Simulation summary

* gaseous Se(SH)2: PBE0-D3(BJ) d(Se-S), centre to ligand 2.189 Å, IAO partial charge of the central Se atom 0.11 e, net Bader charge on the Se center 0.25 e